DFT (r2SCAN) predicts that a (11-20)-oriented surface of Cd2SnS2Se in P3m1, No. 156 (d_slab = 5.9 Å) has a computed band gap of 0.0 eV.
HSE12 predicts that a sheet of AgGaP2Se6 in P-31c (2 layers) has a computed band gap of 2.0 eV. Experimentally, bulk AgGaP2Se6 (α, orthorhombic, Pbca) has a band gap of 2.6 eV.
hybrid DFT (HSE06) gives the (110) surface of Y2Sc2AlN5 in C2/m (12.1 Å film) a computed band gap of 1.4 eV.
hybrid DFT (HSE06) predicts that a (11-20)-oriented surface of Rb-Na-Tl-Bi compound RbNaTlBi in R3m, No. 160 (d_slab = 7.9 Å) has a computed band gap of 0.7 eV.